Computed values

amorphous SiO2 with 4.1 OH per nm², reaction [C2H3O2]* + Hf(MeCp)2Me2 → Me* + [C2H3O2]Hf(MeCp)2Me (Hf(MeCp)2Me2 = dimethylbis(methylcyclopentadienyl)hafnium) at a full inhibitor layer of acetic acid (bound by AcOH + OH* → C2H3O2* + H2O; 3.4 per nm²), 1.45 nm² cell, gas at 10 Pa
functional: transition-state theory on rev-vdW-DF2//r²SCAN+rVV10
remark: not checked against measurements; an unconfirmed saddle; one patch of a glass that a learned potential made; the separated products may be too high; the slab has a lower form; with estimated vibrations
log10 of the net rate per site in s⁻¹, ignoring competing reactions (150 °C): -10.3
log10 of the net rate per site in s⁻¹, ignoring competing reactions (250 °C): -8.8
log10 of the net rate per site in s⁻¹, ignoring competing reactions (350 °C): -7.7

NH₂* on Ni/Si-terminated NiSi(111), in-plane cell area 1.16 nm²
functional: rev-vdW-DF2
work function (6.9 per nm²): 2.81 eV
mean Bader charge per adsorbate (6.9 per nm²): -0.76 e
work function (8.6 per nm²): 3.08 eV
mean Bader charge per adsorbate (8.6 per nm²): -0.73 e
work function (10.4 per nm²): 3.23 eV
mean Bader charge per adsorbate (10.4 per nm²): -0.73 e

Al(CH₃) adsorbate on Al-terminated γ-TiAl (110)
functional: rev-vdW-DF2
shortest bond from adsorbate Al to surface Ti: 2.58 Å
shortest bond from adsorbate Al to surface Al: 2.84 Å
Al-C bond length within the adsorbate: 1.97 Å
C-H bond length within the adsorbate: 1.10 Å

AlF₃ adsorbed on the Mo(111) surface
functional: rev-vdW-DF2
shortest bond from adsorbate Al to surface Mo: 2.69 Å
shortest bond from adsorbate F to surface Mo: 2.22 Å
Al-F bond length within the adsorbate: 1.77 Å

AlCl₃/Si₀.₅Ge₀.₅(100)-p(2×2), bare surface, buckled dimers, coverage 0.82 × 10¹⁴ cm⁻², molecular state
functional: rev-vdW-DF2//r²SCAN+rVV10
remark: the same calculation in r2SCAN+rVV10 missed its lab check; one random arrangement of the alloy
adsorption energy (against half a free Al2Cl6 molecule): -1.16 eV

bilayer heterostructure of H-WSTe atop WSe₂ (stacking sequence AbA BaB, S-W-Te with S at the interface), registry given bottom first, anions in caps, strained to a shared lattice constant a
functional: rev-vdW-DF2 with spin-orbit coupling
remark: not checked against measurements
valence band maximum relative to the vacuum above (at K): -3.771 eV
share of the valence band maximum on layer 1 from the bottom: 99 %
share of the valence band maximum on layer 2 from the bottom: 1 %
conduction band minimum relative to the vacuum above (at 0.56 of the way from Γ to K): -3.344 eV
share of the conduction band minimum on layer 1 from the bottom: 4 %
share of the conduction band minimum on layer 2 from the bottom: 96 %

Cu(110) slab, initially bare, with Cl surface coverage of 11.2 atoms per square nanometre, surface area of 0.72 nm² per cell
functional: r²SCAN+rVV10
remark: a rebuilt layer, which a real surface needn't reach
mean Bader charge before the modification (surface Cu bonded to 1 Cl of the added atoms): -0.01 e
mean Bader charge after the modification (surface Cu bonded to 1 Cl of the added atoms): 0.16 e
mean length of the intact back bonds to Cu before the modification (surface Cu bonded to 1 Cl of the added atoms): 2.516 Å
mean length of the intact back bonds to Cu after the modification (surface Cu bonded to 1 Cl of the added atoms): 2.536 Å

a-In–Ga–Zn–O with cation ratio In:Ga:Zn = 3:1:1, O atom (bonded to 2 In, 1 Ga and 1 Zn; 2.53 Å from the defect) at an O vacancy holding two H (charge +2; as one H on metal and a hydroxyl; the missing O was bonded to 1 In and 3 Zn; nearest metals In at 2.0 Å, Zn at 2.1 Å, Zn at 2.3 Å, Zn at 2.8 Å and Zn at 3.1 Å)
functional: LAK on r²SCAN geometries
remark: such values missed their lab check; a learned potential made the glass
quadrupole coupling C_Q of ¹⁷O: 2.57 MHz

Si-terminated MnP-type RhSi(011) with one Si atom replaced by W at a depth of 2.6 Å, cell edges b₀ < a₀ < c₀
functional: BEEF-vdW on rescaled rev-vdW-DF2 geometries
remark: the same calculation in rev-vdW-DF2 missed its lab check on pure metals; a whole plane shifted sideways, so it may depend on the slab's size; reference state: a whole plane shifted sideways, so it may depend on the slab's size
segregation energy (from the like site 4.2 Å deep, negative if this site is favored): -0.62 eV

HfO₂ (P2₁/c, no. 14), monoclinic baddeleyite, a < b < c, β = 100°, under uniaxial compressive stress along [100]
functional: DFT (r2SCAN)
distance between the Hf-O neighbours that the load stretches most (at 10% compressive strain): 2.239 Å
distance between the Hf-O neighbours that the load stretches most (at 12% compressive strain): 2.265 Å
distance between the Hf-O neighbours that the load stretches most (at 14% compressive strain): 2.292 Å

gas-phase dissociation InCl3(PMe3) → InCl2(PMe3) + Cl
functional: B2GP-PLYP-D3(BJ)//ωB97X-D3(BJ)
remark: not checked against measurements
bond dissociation energy at 0 K: 4.03 eV

gas-phase reaction In(OtBu)3 + H2O → In(OH)(OtBu)2 + tBuOH
functional: ωB97M(2)//PBE0-D3(BJ)
remark: not checked against measurements; the saddle lies below the separated products; the reactants first form a complex; the barrier from the reactants' complex may be much higher
activation enthalpy at 298 K (one step, from separated reactants): -48.8 kJ/mol

F-terminated Si(100)-(2×1) (one F per dimer atom), etch step (*Si)2(*SiF)SiF + H2O(g) → (*Si)2SiF(OH) + *SiHF (H2O breaking the Si-Si dimer bond), simulation cell of 1.18 nm²
functional: transition-state theory on rev-vdW-DF2//r²SCAN+rVV10
remark: r2SCAN+rVV10 missed its lab check on barriers
log10 of the rate of crossing the barrier in s⁻¹ (from the gas at 1 Torr, per free site, 25 °C): -8.1
log10 of the rate of crossing the barrier in s⁻¹ (from the gas at 1 Torr, per free site, 250 °C): -3.6
log10 of the rate of crossing the barrier in s⁻¹ (from the gas at 1 Torr, per free site, 600 °C): -1.1
log10 of the rate constant of crossing the barrier in s⁻¹ (from the adsorbed state, 25 °C): -5.1
log10 of the rate constant of crossing the barrier in s⁻¹ (from the adsorbed state, 250 °C): 2.1
log10 of the rate constant of crossing the barrier in s⁻¹ (from the adsorbed state, 600 °C): 5.9

dissociation of adsorbed CCCHO into adsorbed CCCO and H on Rh(211)
functional: harmonic transition-state theory on rev-vdW-DF2
remark: this method missed its lab check on barriers
log10 of the forward rate constant in s⁻¹ (200 °C): 9.6
log10 of the forward rate constant in s⁻¹ (300 °C): 10.3
log10 of the forward rate constant in s⁻¹ (400 °C): 10.7
log10 of the backward rate constant in s⁻¹ (300 °C, per site at unit coverages): 5.2

dissociation of adsorbed CH₂C(CH)OH into adsorbed CH₂C(CH)O and H on Ru(10-11)
functional: rev-vdW-DF2
O-H distance in the transition state (breaking bond): 1.36 Å
magnitude of the transition state's imaginary frequency (rigid slab): 1238 cm-1
net Bader charge on the adsorbate in the transition state: -0.65 e
zero-point correction to the forward barrier: -0.16 eV

hydroxylated m-ZrO₂(-111), bridging OH coverage 4.5 nm⁻², reaction O-H* + HfCl4 → O-HfCl3* + HCl at a full inhibitor layer of trimethoxy(propyl)silane (bound by Si(nPr)(OMe)3 + H* → SiC5H13O2* + CH4O; 2.3 per nm²), A = 1.33 nm² per cell
functional: r²SCAN+rVV10
remark: other bonds change too
Bader charge of the reacting O atom at the transition state: -1.34 e
Bader charge of the reacting H atom at the transition state: 0.42 e
Bader charge of the reacting Hf atom at the transition state: 2.57 e
Bader charge of the reacting Cl atom at the transition state: -0.43 e

amorphous InGaZnO4 of low density (5.24 g/cm³), O atom (bonded to 2 In and 1 Zn at 1.97 to 2.07 Å), defect-free, quenched sample 7
functional: r²SCAN with semicore states
remark: such values missed their lab check; a learned potential made the glass
quadrupole coupling C_Q of ¹⁷O: -4.90 MHz

the reaction CH2OH* → HCHO* + H* on Al/Ni-terminated NiAl(110)
functional: RPBE//rev-vdW-DF2
remark: not checked against measurements
reaction energy (each species adsorbed separately): -0.28 eV

a-In–Ga–Zn–O with cation ratio In:Ga:Zn = 1:4:1, Ga atom (bonded to 5 O; to 4 O without the defect; 1.83 Å from the defect) at an O vacancy (charge +2; the missing O was bonded to 3 Ga; nearest metals Ga at 1.8 Å, Ga at 2.1 Å, Ga at 2.3 Å, In at 2.8 Å and Ga at 3.3 Å)
functional: HSE06 on r²SCAN geometries
remark: such values missed their lab check; a learned potential made the glass; includes a lasting rearrangement of the glass
quadrupole coupling C_Q of ⁷¹Ga: -13.4 MHz

single Cl atom on a freestanding h-BN monolayer with one B vacancy, at the TS for diffusion through the layer
functional: r²SCAN+rVV10
harmonic wavenumber of the guest with the sheet held still (highest mode): 438 cm-1
harmonic wavenumber of the guest with the sheet held still (2nd highest mode): 347 cm-1
harmonic wavenumber of the guest with the sheet held still (3rd highest mode, negative if imaginary): -178 cm-1

amorphous In-Ga-Zn oxide (In:Ga:Zn = 5:1:3), O atom (bonded to 3 In at 2.04 to 2.09 Å), defect-free, quenched sample 3
functional: DFT (r2SCAN)
remark: such values missed their lab check; a learned potential made the glass
quadrupole coupling C_Q of ¹⁷O: 4.39 MHz
field-gradient asymmetry η: 0.33

Bi-site vacancy in a freestanding two-dimensional BiOCl monolayer
functional: r²SCAN+rVV10 + SOC
remark: a carrier spreads over the cell; such values missed their lab check
transition level above valence band (-1/-2): 0.90 eV
transition level below conduction band (-1/-2): 1.94 eV
transition level relative to the vacuum level (-1/-2): -6.83 eV

the gas-phase dissociation InMe(dmae)⁻ → InMe⁻ + dmae, dmae: 2-dimethylaminoethoxo
functional: ωB97M-V//ωB97X-D3(BJ)
remark: not checked against measurements
dissociation energy at 0 K: 3.60 eV

half-Heusler MgCuSb, r2SCAN-relaxed structure
functional: DFT (PBEsol)
product ρλ of resistivity and mean free path (constant mean free path): 39.4 ×10⁻¹⁶ Ω m²

the gas-phase reaction In(iPr-amd) + H2O → In(OH) + HiPr-amd, iPr-amd: N,N'-diisopropylacetamidinato
functional: r²SCAN-D4//PBE0-D3(BJ)
remark: not checked against measurements
reaction enthalpy at 298 K: 17.4 kJ/mol

amorphous In-Ga-Zn oxide (In:Ga:Zn = 2:1:1), O atom (bonded to 3 Ga at 1.86 to 1.97 Å), defect-free, quenched sample 2
functional: LAK on r²SCAN geometries
remark: such values missed their lab check; a learned potential made the glass
quadrupole coupling C_Q of ¹⁷O: 4.62 MHz

C vacancy with 4 N in place of 4 Si beside it near the interface of SiO2 on the polar faces of 4H-SiC, distance from interface 1 3.8 Å, within 4H-SiC, (0001) Si-face in contact with SiO₂
functional: TASK
remark: one site in one model; one charge is only metastable; includes a wider rearrangement of the stack; the same calculation in HSE06 missed its lab check
transition level above valence band of 4H-SiC (+4/+3): -0.57 eV

unmodified tungsten (110), ordered monolayer of the alkyne C20H38 (R-C≡CH → RCC* + ½ H2, R = octadecyl), Γ = 4.04 molecules nm⁻², 2/cell
functional: optB88-vdW on rev-vdW-DF2 geometries
remark: not checked against measurements; noisy by about 0.05 eV
work function of the uncoated surface: 5.06 eV

Sn_Al at the (101)[010] symmetric tilt grain boundary in θ-CuAl₂, Al substitutional site, 2.4 Å off the boundary plane, 1 solute/0.92 nm²
functional: DFT (r2SCAN)
remark: not checked against measurements; a lower structure of the clean boundary exists
segregation energy from a substitutional site in bulk CuAl2 (negative if bound): -0.01 eV

interstitial O atom in the vicinity of the a-Al₂O₃/a-InGaZnO₄ interface, depth of 0.5 Å in amorphous InGaZnO₄ from interface 1, 1 O neighbor(s) in charge state +2, 2 Ga and 1 Zn neighbor(s) in charge state -2
functional: hybrid DFT (HSE06)
remark: one site in one model; this method missed its lab check
effective correlation energy U (charge +1): 0.20 eV

α-AlF₃(11-20) slab, reaction AlH3* → Al vacancy + AlH3(g) at a top Al atom (originally bonded to 5 F), surface area of 1.39 nm² per cell
functional: RPBE//r²SCAN+rVV10
remark: not checked against measurements; a state may be metastable
desorption energy of the etch product: 1.81 eV

antiparallel MoSe₂-on-WSe₂ heterobilayer with AbA BaB stacking, site letters run upward, anions uppercase, layers constrained to equal in-plane lattice constants, doped between two symmetric gate electrodes, Fermi statistics at 300 K, nuclei fixed
functional: rev-vdW-DF2
remark: not checked against measurements
share of the carriers on layer 1 from the bottom with 0.3×10¹³ electrons per cm²: 0.28
share of the carriers on layer 2 from the bottom with 0.3×10¹³ electrons per cm²: 0.72
share of the carriers on layer 1 from the bottom with 1×10¹³ electrons per cm²: 0.29
share of the carriers on layer 2 from the bottom with 1×10¹³ electrons per cm²: 0.71
share of the carriers on layer 1 from the bottom with 3×10¹³ electrons per cm²: 0.32
share of the carriers on layer 2 from the bottom with 3×10¹³ electrons per cm²: 0.68